Simulation summary

## zincblende Ga0.75Sc0.25N with 2.08% Gd cation substitution, zero external stress, random alloy modelled by one Ga35Sc12GdN48 SQS
LDA results
remark: the same calculation in HSE06 missed its lab check; 4f levels left out
theoretical energy gap (counting any defect levels): 2.42 eV

## formation of cyclo[C(CH3)CH2CH2CHCH]* and H* from cyclo[C(CH3)CH2CH2CH2CH]* on the Ir(211) facet
optB88-vdW//rev-vdW-DF2 results
remark: the same calculation in rev-vdW-DF2 missed its lab check
intrinsic activation energy of the surface step, from the adsorbed reactant: 0.32 eV
Ea,app (from the gas-phase reactant): -1.87 eV

## SiCl2N(C(CH3)(NCH3))(CH3)* → SiClN(C(CH3)(NCH3))(CH3)* + Cl* on the Ru/Si-terminated (110) surface of CsCl-type RuSi
rev-vdW-DF2 results
remark: this method missed its lab check
intrinsic activation energy of the surface step, from the adsorbed reactant: 0.75 eV

## wurtzite GaN, Rh-for-Ga substitution (Rh_Ga), direction-averaged, q = +2, n_def = 1e20 cm⁻³, carrier-phonon scattering not included
PBEsol (partly with r2SCAN force constants) + T-matrix and Boltzmann transport results
remark: the same calculation in r2SCAN missed its lab check on dopants that give free carriers; the defect's scattering is probably a little low; from a small supercell, whose images affect the defect strongly
lattice thermal conductivity κL at 300 K including only the force-constant perturbation of the defect: 143 W/(m·K)

## an isolated pair of neutral Na and Te atoms, lowest electronic state found, relative to the separate atoms
scalar-relativistic MP2 results
remark: not checked against measurements
V(r = 2.2 Å): -0.689 eV
V(r = 2.4 Å): -1.610 eV

## hydroxyl-covered wurtzite-type ZnO(0001) bearing 5.6 bridge-bonded OH groups per square nanometer, Cl atom (bonded to 2 Zn of the surface; one of 2 alike) of reacted BCl3 (split into BCl (on O) and 2 × Cl (on Zn)), adsorbate coverage of 0.92 per nm²
HSE06 ΔSCF on r2SCAN+rVV10 geometries results
remark: not checked against measurements; the slab has an unscreened polarization field; other products may be lower
EB(Cl 2p3/2) − EB(Cl 2p3/2, Cl bonded to B in BCl3 gas): -5.51 eV

## isolated neutral Be–Hf atom pair, lowest-energy electronic solution found, head-on encounter, energy as ECM
scalar-relativistic PBE0 results
remark: not checked against measurements; lacks spin-orbit coupling, which matters here
minimum internuclear distance at a collision energy of 1 eV: 1.844 Å
minimum internuclear distance at a collision energy of 3 eV: 1.623 Å
minimum internuclear distance at a collision energy of 10 eV: 1.295 Å
minimum internuclear distance at a collision energy of 30 eV: 1.042 Å
minimum internuclear distance at a collision energy of 100 eV: 0.791 Å

## amorphous HfO2 with 6.7×10¹⁴ F atoms/cm², reaction HfBr* + F* + SiBr4(g) → HfBr2* + SiFBr3(g) at a top Hf atom (originally bonded to 5 F and 1 O), 1.19 nm^2 surface supercell
r2SCAN+rVV10 results
remark: not checked against measurements; a state may be metastable; one patch of a glass that a learned potential made; the surface is metastable, as it has a lower form
ΔE_rxn for the ligand-uptake step: -0.27 eV

## gaseous Se(SiMe3)2, name: bis(trimethylsilyl)selenium
ωB97X-D3(BJ) results
Hirshfeld atomic charge of Se: -0.21 e
Hirshfeld charge on each trimethylsilyl ligand: 0.10 e

## added fluorine atom in amorphous WSi2, zero-point energy omitted, average of the model structures
PBEsol on rescaled r2SCAN geometries results
remark: not checked against measurements; a cell of the glass isn't fully settled; an unconverged hop may be higher; for H in metallic glasses such barriers are mostly above the measured ones; a learned potential made the glass
activation energy for permeation per atom relative to F2 gas: -0.19 eV

## gaseous (tert-butylimido)tris(diethylamido)niobium (Nb(NtBu)(NEt2)3), N atom (bonded to 2 C and Nb; one of 3 alike), isolated-molecule calculation
r2SCAN+rVV10 results
d_N-C: 1.46 Å
d_N-Nb: 2.01 Å

## β-Si3N4(10-10) slab with 1.5 HCl adsorbed per nm² of its initially bare face, 1.32 nm^2 surface supercell
r2SCAN+rVV10 results
remark: a rebuilt layer, which a real surface needn't reach; from a provisional projection
mean ICOHP per Cl-Si bond, added Cl with 1 Si neighbors: -7.83 eV
average Cl–Si ICOBI of added Cl atoms coordinated to 1 Si: 0.89